Computed values

SnAl2Zr5 [Fmmm, orthorhombic], neutral Zr vacancy (V_Zr) (14-fold site), 32-atom cell, chemical potentials of the pure elements by r2SCAN meta-GGA → defect formation energy 2.6 eV
GaAlAgPd6 [Fmm2, orthorhombic] by DFT (PBEsol) → vL (polycrystal) 4.768 km/s, transverse wave speed cT in a polycrystalline solid 2.161 km/s, Debye temperature from elastic constants 297.1 K
Pb5Mg2S7 [C2/m, monoclinic], neutral S antisite on the Pb site (S_Pb) (site 2 of 3), 42-atom cell, chemical potentials of the pure elements by vdW-DF-cx (remark: doubtful: it includes the strain energy of another functional's geometry) → defect formation energy 2.7 eV
Al3NiRh2TiHf2 [Amm2, orthorhombic], In at the Al position (In_Al) (10-fold site), substituted fraction x = 1/9 by r2SCAN meta-GGA → electronic density of states near the Fermi level (within about 0.4 eV) 0.452 states/eV per atom
SnTiS4 [P21/c, monoclinic], (001)-oriented surface, thickness t = 9.1 Å by r2SCAN meta-GGA → ionization potential (IP) 5.5 eV
CuAg8 [P-1, triclinic] by DFT (PBEsol) → calculated band-gap energy 0.0 eV
MnCs2F2Cl4 [I4/mmm, tetragonal] by HSE06 hybrid DFT → atomic volume 29 A^3/atom
LaNbO4 [Cmc21], (010) surface, 14.6 Å film by HSE06 hybrid DFT → EA 2.7 eV
FeC6Sn2N6 [P-3], sheet, 1 layer by rev-vdW-DF2+U → calculated band-gap energy 4.1 eV
TiZrSe4 [P2/m, monoclinic], N at the Se position (N_Se) (next to 2 Ti and 1 Zr), substituted fraction x = 1/16 by HSE06+D3(BJ) → substitution energy 1.0 eV
TaMo2Se4S2 [Cm] by r2SCAN+D3(BJ) → crystal density 6.940 g cm⁻³, mean NN distance 2.472 angstrom, lattice parameter a 17.24 angstrom, lattice constant b 3.322 angstrom, cell length c 6.575 angstrom, interaxial angle β in the conventional cell 106.9 °
MgCoO3 [R-3], (0001) surface, 13.5 Å film by r2SCAN meta-GGA → net magnetization 0.2 μ_B/atom